{"formula": "rock salt ScN", "sg": "Fm-3m", "case": "on the lattice of HfN", "xc": "AM05", "density of states within about 0.2 eV of the Fermi level [states/eV per atom]": 0.030, "shear modulus (Hill average) [GPa]": 161.8, "Young's modulus (Hill average) [GPa]": 384.3, "elastic constant C11 [GPa]": 408.4, "elastic constant C12 [GPa]": 103.0, "elastic constant C44 [GPa]": 168.3}
{"formula": "SnSSe", "case": "2D form", "xc": "DFT (PBEsol)", "ionization potential [eV]": 6.24}
{"formula": "Bi2S3", "sg": "R-3m", "case": "-0.75% biaxial strain in the (0001) plane", "xc": "PET-MAD-S 1.6+D3(BJ) (machine-learned potential)", "lowest optical phonon at the zone centre (negative if imaginary) [cm⁻¹]": 41.45}
{"formula": "CdPb3O4", "case": "2D form, +1.6% biaxial strain in its plane", "xc": "DFT (PBEsol)", "remark": "doubtful", "ionization potential [eV]": 4.07}
{"formula": "FePd", "sg": "Pm-3m", "xc": "DFT (PBEsol)", "remark": "not the ground state", "volume [Å³/atom]": 13.6}
{"formula": "AgNiSn", "sg": "I4/mmm", "xc": "PET-OMat-S (machine-learned potential)", "bulk modulus [GPa]": 104}
{"formula": "ordered AlP0.75As0.25", "sg": "Amm2", "xc": "HSE06@PBE", "theoretical smallest direct gap [eV]": 2.166}
{"formula": "GaB5N3P3", "sg": "P-6m2", "case": "at 0.5 GPa", "xc": "HSE06@PBE", "theoretical smallest direct gap [eV]": 0.958}
{"formula": "NbMo2ReS8", "sg": "P-6m2", "xc": "PBE+D3(BJ)", "formation energy [eV/atom]": -0.88}
{"formula": "NbMo", "sg": "Cmmm", "xc": "DFT (LDA)", "density of states within about 0.2 eV of the Fermi level [states/eV per atom]": 0.630, "mean Fermi velocity [10⁵ m/s]": 7.639}
{"formula": "HfNbSe4", "case": "2D form", "xc": "PET-MAD-S 1.6 (machine-learned potential)", "formation energy [eV/atom]": -1.19}
{"formula": "BaSrZr2O6", "sg": "P4/mmm", "case": "+0.8% uniaxial strain along [100]", "xc": "DFT (PBEsol)", "volume [Å³/atom]": 14.4}